Computed values

At the r2SCAN+SOC level, a titanium-for-hafnium substitution in C1 Hf1 Mo1 N1 [P3m1] (substitution level 1/9) shows a density of states within about 0.4 eV of the Fermi energy of 0.381 states/eV per atom.
At the HSE06@PBE level, a two-dimensional crystal of Br6 Sn1 Zn1 [R3] (3-layer) (remark: doubtful) shows an EA of 4.97 eV.